Simulation summary

Al1 Cl4 O2 W1 (C2/m) was studied in r2SCAN meta-GGA, where its enthalpy of formation equals -1.82 eV/atom. Within HSE06 hybrid DFT, Fr4SnTe4 (P-43n) is found to have a theoretical lowest direct bandgap of 2.32 eV.